DFT results

NbMo4Pt2Cu in P-4m2; PBEsol; softest optical mode frequency at q = 0 (negative if unstable) 85.72 cm^-1
MgYNi2Ga2 in P-3m1; rev-vdW-DF2; density of states within about 0.2 eV of the Fermi energy 0.600 states/eV per atom
Cs2CdZn2O4 in C2/m; MACE-MPA-0+D3(BJ) (machine-learned potential); Voigt–Reuss–Hill shear modulus 14.73 GPa; Young's modulus E in the Hill approximation 40.03 GPa; highest Γ-point phonon frequency of the simulation cell 438.7 cm^-1; Voigt-Reuss-Hill Poisson ratio ν_VRH 0.359; longitudinal sound velocity v_l (polycrystalline) 3.337 km/s; polycrystalline shear wave velocity 1.567 km/s
Ga3Al2As2Sb3 in R3m; r2SCAN; heat of formation -0.35 eV atom⁻¹